MS1 gives the V_{As}× defect (site 1 of 4) in trigonal As2Ga3P (space group P3m1) (36-atom host supercell) (remark: doubtful: the moment doesn't fit the electron count, so bands are partly filled on this k-mesh) a cell spin magnetic moment of 0.875 Bohr magnetons and a largest on-site spin moment of 0.100 Bohr magnetons.

TASK gives Sn-site vanadium in tetragonal Cd2Se4Sn (space group I-4) (site fraction 1/5) a cell spin magnetic moment of 1 Bohr magnetons and a largest on-site spin moment of 1.420 Bohr magnetons.

DFT (LDA) predicts that the V_{Mn}× defect in trigonal GeI6Mn2 (space group P-31m) (27-atom host supercell) (remark: not the ground state) has a cell spin magnetic moment of 23 Bohr magnetons and a largest on-site spin moment of 4.590 Bohr magnetons.

DFT-r2SCAN gives the V_{Al}× defect (site 6 of 7) in triclinic Al7As4GaP4 (space group P1) (32-atom host supercell) (remark: doubtful: the moment doesn't fit the electron count, so bands are partly filled on this k-mesh) a cell spin magnetic moment of 1.667 Bohr magnetons and a largest on-site spin moment of 0.388 Bohr magnetons.

r2SCAN+rVV10 gives the v_{Mo}× defect (site 1 of 2) in trigonal Mo2Te8VW (space group P3m1) (36-atom host supercell) (remark: doubtful: the moment doesn't fit the electron count, so bands are partly filled on this k-mesh) a cell spin magnetic moment of 3.647 Bohr magnetons and a largest on-site spin moment of 1.234 Bohr magnetons.

DFT-HSE06 gives Fe substituting for Pt in L12 TiPt3 (space group Pm-3m) (1 in 24) (remark: doubtful) a cell spin magnetic moment of 1.38 Bohr magnetons.

DFT-PBEsol predicts that the Zn_{In} defect in wolframite InO4Ta (space group P2/c) (25% Zn-doped) has a cell spin magnetic moment of 1 Bohr magnetons and a largest on-site spin moment of 0.102 Bohr magnetons.

B1WC gives the V_{As}× defect in hexagonal Al2As2Sr (space group P63/mmc) (40-atom host supercell) (remark: doubtful) a cell spin magnetic moment of 0.000 Bohr magnetons and a largest on-site spin moment of 0.000 Bohr magnetons.

TASK gives the Sb_{Si} defect in high-pressure clinoenstatite (MgO3Si) (12.5% Sb-doped) a cell spin magnetic moment of 0.996 Bohr magnetons and a largest on-site spin moment of 0.256 Bohr magnetons.

DFT-r2SCAN predicts that the V_{Ga}× defect (site 4 of 4) in rhombohedral AsGaInP (space group R3m) (48-atom host supercell) (remark: doubtful: the moment doesn't fit the electron count, so bands are partly filled on this k-mesh) has a cell spin magnetic moment of 1.219 Bohr magnetons and a largest on-site spin moment of 0.408 Bohr magnetons.

DFT-r2SCAN gives the H_{i}× defect in trigonal Au3C6KN6Ni (space group P312) (34-atom host supercell) (remark: doubtful: the moment doesn't fit the electron count, so bands are partly filled on this k-mesh) a cell spin magnetic moment of 3.108 Bohr magnetons and a largest on-site spin moment of 1.696 Bohr magnetons.

r2SCAN+rVV10 gives the V_{I}× defect in rhombohedral Cl6CsI (space group R-3m) (32-atom host supercell) (remark: doubtful: the cell's symmetry or starting geometry may have kept it from a lower structure) a cell spin magnetic moment of 5 Bohr magnetons and a largest on-site spin moment of 0.748 Bohr magnetons.

DFT (LDA) predicts that the V_{As}× defect (site 4 of 4) in monoclinic Al3As2Sb (space group Pm) (48-atom host supercell) (remark: doubtful) has a cell spin magnetic moment of 0.256 Bohr magnetons and a largest on-site spin moment of 0.067 Bohr magnetons.

DFT-PBEsol gives the Pd_{Pb} defect in clausthalite (PbSe) (site fraction 1/16) (remark: doubtful: the moment doesn't fit the electron count, so bands are partly filled on this k-mesh) a cell spin magnetic moment of 0.508 Bohr magnetons and a largest on-site spin moment of 0.169 Bohr magnetons.

DFT (LDA) predicts that the Li_{Mg} defect in monoclinic Ga2MgSe2Te2 (space group C2) (site fraction 1/5) (remark: doubtful) has a cell spin magnetic moment of 0.001 Bohr magnetons and a largest on-site spin moment of 0.000 Bohr magnetons.

DFT-PBEsol predicts that the V_{Rb}× defect (site 3 of 3) in tetragonal FrRb3Te2 (space group P-4m2) (24-atom host supercell) has a cell spin magnetic moment of 0.967 Bohr magnetons and a largest on-site spin moment of 0.156 Bohr magnetons.

DFT-PBEsol predicts that the Ni_{Si} defect (site 4 of 6) in tetragonal Co3Ge2Ru5Si6 (space group P4mm) (16.7% Ni-doped) (remark: doubtful) has a cell spin magnetic moment of 1.169 Bohr magnetons.

r2SCAN+rVV10 gives the Fe_{Si} defect in orthorhombic Ag2S3Si (space group Cmc21) (site fraction 1/6) (remark: doubtful: the moment doesn't fit the electron count, so bands are partly filled on this k-mesh) a cell spin magnetic moment of 4.444 Bohr magnetons and a largest on-site spin moment of 3.490 Bohr magnetons.

SCAN predicts that a neutral N vacancy (next to 2 Al and 4 Sc) in Sc4AlN5 (space group I4/m) (30-atom cell) (remark: doubtful) has a cell spin magnetic moment of 0.329 Bohr magnetons and a largest on-site spin moment of 0.022 Bohr magnetons.

r2SCAN+rVV10 gives a neutral Cr interstitial in K3CrH6 (space group Fm-3m) (40-atom cell) a cell spin magnetic moment of 18 Bohr magnetons and a largest on-site spin moment of 4.045 Bohr magnetons.

DFT-r2SCAN gives the Na_{Ca} defect in trigonal AlCaF6In (space group P312) (site fraction 1/6) a cell spin magnetic moment of 0.995 Bohr magnetons and a largest on-site spin moment of 0.065 Bohr magnetons.

BEEF-vdW predicts that the Ni_{Cu} defect in hexagonal AuCuGa2O4 (space group P-6m2) (site fraction 1/4) has a cell spin magnetic moment of 1.064 Bohr magnetons and a largest on-site spin moment of 0.765 Bohr magnetons.

r2SCAN+D4 predicts that the V_{Ga}× defect (site 4 of 7) in trigonal AlGa7Se7Te (space group P3m1) (48-atom host supercell) (remark: doubtful) has a cell spin magnetic moment of 0.125 Bohr magnetons and a largest on-site spin moment of 0.020 Bohr magnetons.

DFT-PBEsol predicts that Ag substituting for Al in ScAlO3 perovskite (space group Pnma) (1 in 8) has a cell spin magnetic moment of 2 Bohr magnetons and a largest on-site spin moment of 0.771 Bohr magnetons.